First-principles data

| Compound | Symmetry | System | Theory | Electron affinity [eV] |
|---|---|---|---|---|
| BaVF6(11-20) surface | R-3m | 7.4 Å thick | r2SCAN meta-GGA | 5.64 |
| Rb2UO4 | I4/mmm | (100) surface, 6.5 Å film | TASK | 2.19 |